Simulation summary

Crystal	Space group	Functional	Largest lasting moment of a d shell in the paramagnet [μB]	Largest instantaneous moment of a d shell [μB]
ZrMnAu4	C2/m, no. 12	PBEsol+DMFT	3.946	4.026